Computed values

| Formula | Space group | Theory | Remark | Mixing enthalpy with respect to R-3m LiMoO2 and R-3m LiCrO2 [meV per atom] |
|---|---|---|---|---|
| Li3CrMo2O6 | C2/m | vdW-DF-cx | not the ground state; doubtful | 37.69 |